1. thallium vanadium chloride TlVCl$_4$ [I4$_1$/amd]: r2SCAN+U+rVV10 shortest V–Cl bond length 2.24 Å, shortest Tl–Cl bond length 3.19 Å
2. Mg5Pd2Ga5 [C2/m]: r²SCAN Ga–Ga nearest-neighbor distance 2.52 Å, shortest Pd–Ga bond length 2.53 Å, shortest Mg–Pd bond length 2.72 Å
3. CoF$_3$ (cobalt trifluoride) [P4/mbm]: r2SCAN+U shortest Co–F bond length 1.84 Å
4. Sc2Ir3PtSi4 [P-4m2]: r²SCAN shortest Ir–Si bond length 2.30 Å, shortest Pt–Si bond length 2.42 Å, shortest Sc–Ir bond length 3.02 Å
5. La$_8$AsTe$_4$S$_3$ [R-3m]: r2SCAN+rVV10 shortest La–S bond length 2.95 Å, shortest La–As bond length 2.98 Å, shortest La–Te bond length 3.24 Å
6. Ac4ThP5 [I4/m]: r2SCAN+rVV10 shortest Th–P bond length 2.95 Å, shortest Ac–P bond length 3.09 Å
7. lithium manganese carbide LiMnC [Fddd]: r²SCAN shortest Mn–C bond length 1.97 Å, shortest Li–C bond length 2.11 Å
8. MgPdPt intermetallic [Pm]: r²SCAN shortest Mg–Pt bond length 2.68 Å, shortest Mg–Pd bond length 2.69 Å, shortest Pd–Pt bond length 2.74 Å